[r2SCAN] MnO6WZn2 (R3, rhombohedral), neutral Mn-on-Zn antisite defect (MnZn) (6-fold site), 40-atom cell, from the pure elements (remark: not the ground state): E_form = -0.85 eV
[r2SCAN] MgZn6Se5Te2 (R3m), neutral Te vacancy (next to 4 Zn), 42-atom cell, from the pure elements: E_form = 3.06 eV